Computed values

| Crystal | System | Functional | Remark | Shortest Ir-Ir bond distance [Å] | Length of the longest iridium–iridium bond [Å] | Surface–adsorbate Ir–P bond length [Å] |
|---|---|---|---|---|---|---|
| adsorbate-free Ir(111) | surface Ir atom (bonded to 9 Ir, and to P of the adsorbate; 0.1 Å above the adsorbate-free surface's top heavy atom) beside reacted PH3 (split into PH2 (on Ir) and H (on Ir)), adsorption density 0.98 nm⁻² | r2SCAN+rVV10 | other products may be lower | 2.67 | 2.78 | 2.25 |